Q: What does r²SCAN+rVV10 give for PbS₈Zr₄ [R3̄m]?
A: The minimum swap energy ΔE_swap over pairs of unlike atoms is 1.38 eV.

Q: What does DFT-r2SCAN give for Co5Sn7 [I4mm] (remark: another defect is cheaper)?
A: The minimum swap energy ΔE_swap over pairs of unlike atoms is 1.80 eV.

Task: estimate the DFT-r2SCAN result for AlGeNi₆ [P4/mmm].
Answer: minimum swap energy ΔE_swap over pairs of unlike atoms 0.11 eV

Task: estimate the DFT-r2SCAN result for Fe5GaAl4 [P4/mmm].
Answer: minimum swap energy ΔE_swap over pairs of unlike atoms -0.09 eV

Q: What does DFT-r2SCAN give for BaCu2Se2 [Pnma] (remark: another defect is cheaper)?
A: The minimum swap energy ΔE_swap over pairs of unlike atoms is 3.46 eV.

Task: estimate the DFT-r2SCAN result for ordered Hg₀.₅Cd₀.₂₅Zn₀.₂₅S [I4̄2m].
Answer: minimum swap energy ΔE_swap over pairs of unlike atoms -0.01 eV

Task: estimate the DFT-r2SCAN result for AgHg2AlSe4 [I-42m].
Answer: minimum swap energy ΔE_swap over pairs of unlike atoms 0.19 eV

Task: estimate the r²SCAN+rVV10 result for Ag₂GeMgS₄ [I4̄].
Answer: minimum swap energy ΔE_swap over pairs of unlike atoms 0.36 eV

Q: What does DFT-r2SCAN give for Au₂SrZn₄ [Pnma] (elements: metals)?
A: The minimum swap energy ΔE_swap over pairs of unlike atoms is 0.09 eV.

Q: What does DFT-r2SCAN give for MnCo5Ga4 [P4/mmm]?
A: The minimum swap energy ΔE_swap over pairs of unlike atoms is 0.06 eV.

Task: estimate the DFT-r2SCAN result for Na2AuAs [Cmcm].
Answer: minimum swap energy ΔE_swap over pairs of unlike atoms 1.49 eV

Q: What does DFT-r2SCAN give for AlCaPt [Pnma]?
A: The minimum swap energy ΔE_swap over pairs of unlike atoms is 1.58 eV.

Q: What does DFT-HSE06 give for Cd₂CuGaTe₄ [I4̄2m]?
A: The minimum swap energy ΔE_swap over pairs of unlike atoms is 0.13 eV.

Q: What does DFT-PBEsol give for AsBa₂LaO₆ [Fm3̄m] (elements: metals)?
A: The minimum swap energy ΔE_swap over pairs of unlike atoms is 1.96 eV.

Q: What does r²SCAN+rVV10 give for SbScTe₃ [Pnma]?
A: The minimum swap energy ΔE_swap over pairs of unlike atoms is 0.79 eV.

Q: What does DFT-r2SCAN give for Ca₂CuP₃Zn₂ [P6₃/mmc]?
A: The minimum swap energy ΔE_swap over pairs of unlike atoms is 0.47 eV.

Task: estimate the DFT-r2SCAN result for Pa3Mn2Al3 [C2/m].
Answer: minimum swap energy ΔE_swap over pairs of unlike atoms 1.47 eV

Task: estimate the r²SCAN+rVV10 result for BiSTe [C2/m].
Answer: minimum swap energy ΔE_swap over pairs of unlike atoms 1.50 eV

Task: estimate the DFT-r2SCAN result for B₆Co₂₁Ta₂ [Fm3̄m].
Answer: minimum swap energy ΔE_swap over pairs of unlike atoms 0.82 eV

Task: estimate the r²SCAN+U result for B₂GeMnO₆ [R3̄].
Answer: minimum swap energy ΔE_swap over pairs of unlike atoms 3.21 eV

Task: estimate the r²SCAN+rVV10 result for CdGeSbP [Cc].
Answer: minimum swap energy ΔE_swap over pairs of unlike atoms 0.87 eV

Q: What does DFT-r2SCAN give for D019 GaMn₃ [P6₃/mmc]?
A: The minimum swap energy ΔE_swap over pairs of unlike atoms is 0.54 eV.

Q: What does DFT-r2SCAN give for cubic Al₃Zr?
A: The minimum swap energy ΔE_swap over pairs of unlike atoms is 2.41 eV.

Q: What does r²SCAN+rVV10 give for ordered Mg₀.₂Zn₀.₈Te [I4̄] (elements: metals)?
A: The minimum swap energy ΔE_swap over pairs of unlike atoms is 0.02 eV.

Q: What does DFT-r2SCAN give for half-Heusler CoSbZr (elements: metals) (remark: another defect is cheaper)?
A: The minimum swap energy ΔE_swap over pairs of unlike atoms is 5.72 eV.

Task: estimate the DFT-r2SCAN result for Fe5CoGa6 [Cmmm].
Answer: minimum swap energy ΔE_swap over pairs of unlike atoms 0.03 eV

Task: estimate the DFT-r2SCAN result for GdLi₃S₃ [P3̄1m].
Answer: minimum swap energy ΔE_swap over pairs of unlike atoms 1.99 eV

Q: What does DFT-r2SCAN give for Zr4AgN2 [Cmcm] (elements: metals)?
A: The minimum swap energy ΔE_swap over pairs of unlike atoms is 3.75 eV.

Task: estimate the DFT-r2SCAN result for CaCuIn₂ [Cmcm].
Answer: minimum swap energy ΔE_swap over pairs of unlike atoms 0.80 eV

Task: estimate the DFT-r2SCAN result for Ag₅Al₅Ba₂ [Cmmm] (elements: metals).
Answer: minimum swap energy ΔE_swap over pairs of unlike atoms -0.12 eV

Task: estimate the DFT-r2SCAN result for Al₂NZr₃ [P4₁32].
Answer: minimum swap energy ΔE_swap over pairs of unlike atoms 2.86 eV

Task: estimate the DFT-r2SCAN result for La2Y3Ru2 [C2/c] (elements: metals).
Answer: minimum swap energy ΔE_swap over pairs of unlike atoms 0.20 eV